Simulation summary

* alpha-quartz SiO2 (P3221, #154), Cu_{i}–C_{O} pair: DFT-r2SCAN (remark: the host may rearrange around C_O–Cu_i(-3); C_O–Cu_i(-3) may not be converged) metastable (-2/-3) CTL above the VBM 5.91 eV
* zircon-type YAsO4, self-trapped hole: DFT-r2SCAN polaron binding energy 0.55 eV, energy level above the valence band maximum 1.75 eV, structural distortion energy ΔE_dist 1.20 eV, hopping barrier 0.05 eV